r2SCAN run on MgCdS2 (R3m) finished: ΔE(VB1–VB2) = 0.00 eV
r2SCAN run on monoclinic LiCs3F4 (C2/m) finished: ΔE(VB1–VB2) = 0.00 eV